Computed values

* tetragonal BaAu2GaGe (I-4m2): rev-vdW-DF2 volume 23.7 Å³/atom
* orthorhombic Nb3Mo3RuCu (Pmm2): PET-OMat-S (machine-learned potential) shear modulus (Hill average) 77.01 GPa, Young's modulus (Hill average) 205.2 GPa, Poisson's ratio (Hill average) 0.332, longitudinal speed of sound in a polycrystal 5.702 km/s, transverse speed of sound in a polycrystal 2.859 km/s, elastic Debye temperature 378.0 K
* tetragonal CaCuPN (P4/nmm): revTPSS volume 14.2 Å³/atom
* hexagonal Sc3ZnN (P63/m): DFT (PBEsol) (remark: doubtful) resistivity from phonons at 300 K (in the basal plane) 82.75 μΩ cm, resistivity from phonons at 300 K (along c) 97.84 μΩ cm, electron-phonon coupling constant λ 0.267, electrons' mean free path at 300 K 5.633 nm
* Cd4SSe2Te (R3m), +1% biaxial strain in the (10-10) plane: MACE-MPA-0 (machine-learned potential) volume 31.1 Å³/atom
* trigonal ZrSSe (P3m1): BEEF-vdW volume 26.3 Å³/atom
* orthorhombic Na2CdI4 (Cmmm): r2SCAN meta-GGA theoretical band gap 2.92 eV
* trigonal TiWCrC3 (P3m1): N12 density of states within about 0.2 eV of the Fermi level 0.624 states/eV per atom, spin polarisation near the Fermi level 30.88 %, largest spin moment on one atom 1.422 μB
* Sr2ScAuO6 (Fm-3m): r2SCAN+D3(BJ) volume 12.8 Å³/atom
* tetragonal Ca2Zn3La (P4/mmm): WC (remark: doubtful: it includes the strain energy of another functional's geometry) energy of formation -0.24 eV/atom
* cubic ScB3N4 (P-43m): r2SCAN meta-GGA energy of formation -0.73 eV/atom
* rhombohedral Hg2Zn5S5Te2 (R3m): DFT (PBEsol) elastic constant C44 20.15 GPa, Poisson's ratio (Hill average) 0.332, longitudinal speed of sound in a polycrystal 3.987 km/s, transverse speed of sound in a polycrystal 1.999 km/s, elastic Debye temperature 233.7 K